orthorhombic Na2 O7 W2 in #64 by HSE06+D3 (remark: D3 may have made this false) → calculated band gap 5.6 eV